PBEsol predicts that cubic NbCoPb (F-43m, no. 216) has a longitudinal wave speed c_L in a polycrystal of 4.725 km/s, a transverse acoustic velocity v_T in polycrystalline form of 2.447 km/s and an elastic-constant Debye temperature T_D of 312.1 K.
r²SCAN gives a neutral V vacancy (6-fold site) in V3C2Si (P63/mmc) (48-atom cell) an average DOS within approximately ±0.4 eV of the Fermi level of 0.614 states/eV per atom.
r²SCAN gives orthorhombic In6P2AsSb3 (Pmm2, no. 25) a unit-cell edge length a of 4.432 Å, a lattice constant b of 4.432 Å and a length of lattice vector c of 18.76 Å.
PET-OMat-S (machine-learned potential) predicts that the Co_S defect (site 1 of 3) in monoclinic ZrS3 (P21/m, no. 11) (1 in 24) (remark: doubtful: it includes the strain energy of another functional's geometry) has a ΔE_sub of 1.21 eV.
r²SCAN gives a (010) slab of monoclinic FeBi2SnO6 (P21/c, no. 14) (12.0 Å film) a CBM depth below vacuum of 3.52 eV.
r²SCAN gives tetragonal Cs2V5O13 (I4mm, no. 107) a unit-cell edge length a of 7.801 Å and a length of lattice vector c of 11.74 Å. Measurements on Cs2V5O13 (I4mm) find a = 7.762, c = 11.74 Å (tetragonal, X-ray diffraction).
r²SCAN+SOC predicts that the Va_Pt^0 defect in orthorhombic TiPtPd (Pnma, no. 62) (24-atom cell) has an average DOS within approximately ±0.4 eV of the Fermi level of 0.651 states/eV per atom.
MACE-MPA-0 (machine-learned potential) gives the Pt_Co defect in L21 TiCo2Al (1 in 16) a ΔE_sub of -0.54 eV.
r²SCAN predicts that a (010) slab of double perovskite LiLa2ReO6 (5.7 Å film) has a surface energy γ of 1.17 J/m2.
rev-vdW-DF2+U predicts that a (001)-cut slab of DyTiGe (about 8 Å thick, with Lu for the outermost Dy) has an average DOS within approximately ±0.2 eV of the Fermi level of 0.724 states/eV per atom.
HSE06 predicts that the Va_O^0 defect (next to 2 B) in rhombohedral Ba2PbB6O12 (R-3, no. 148) (42-atom cell) has an average outward relaxation of the first-neighbor shell around the defect of -0.265 Å and a largest displacement magnitude among host-lattice atoms of 0.521 Å.
r²SCAN gives tetragonal In2GeSTe2 (I4mm, no. 107) a formation enthalpy of -0.27 eV atom⁻¹.
HISS gives the (001) surface of YZr4N4 (I4/m) (4.5 Å film) a work function of 2.19 eV.
PET-OMAD-S (machine-learned potential) predicts that a (010) slab of monoclinic Cd3HgSeTe3 (Cm, no. 8) (6.8 Å film) has a surface energy γ of 0.25 J/m2.
HSE06 predicts that a (100) slab of monoclinic Ca2Hf3O8 (C2/m, no. 12) (10.5 Å film) has a valence band maximum below the vacuum level of 5.11 eV.
r²SCAN+SOC gives a neutral B interstitial in Sc2ZrGa9 (P4/mmm) (48-atom cell, from the pure elements) (remark: doubtful: it includes the strain energy of another functional's geometry) a formation energy E_f of 1.96 eV.
HSE06 gives rhombohedral CsAcSSe (R3m, no. 160) a formation enthalpy of -2.01 eV atom⁻¹.
HSE06 predicts that monoclinic Sr3LaAg2Zn2 (Cm, no. 8) has a formation enthalpy of -0.21 eV atom⁻¹.
PET-OMAD-S (machine-learned potential) gives neutral rubidium on the potassium site in tetragonal rubidium potassium cadmium arsenide (RbKCd2As2) (P4mm) (24-atom cell, μ_i = μ_i(pure element)) a formation energy E_f of 0.04 eV.
HSE06+D3(BJ) predicts that the Zn_Nb defect in 1T-NbS2 (1 in 9) has a ΔE_sub of 2.81 eV.
r²SCAN+SOC gives a (110) slab of orthorhombic WMo2Ge4Si2 (Fmm2, no. 42) (8.0 Å film) a work function of 4.75 eV.
HSE06 gives a neutral B interstitial in HfPtCuIn (F-43m) (32-atom cell, from the pure elements) (remark: doubtful: it includes the strain energy of another functional's geometry) a formation energy E_f of 2.36 eV.
r²SCAN gives a neutral Sb vacancy (site 1 of 3) in Ga2Al6As5Sb3 (Cm) (48-atom cell) (remark: doubtful) a net spin magnetisation per cell of 1 Bohr magnetons.
HSE06 gives NbFeP (Pnma) an average DOS within approximately ±0.4 eV of the Fermi level of 0.225 states/eV per atom.